{"formula": "interstitial H in amorphous In-Sn-Zn oxide (In:Sn:Zn = 4:1:1)", "xc": "HISS + transition-state theory with r2SCAN prefactors", "remark": "a learned potential made the glass; the activation energy is too high, to judge by measurements on In-Ga-Zn oxides", "inter-sample standard deviation of the diffusivity activation energy, charge state +1, between 100 and 400 °C [eV]": 0.24}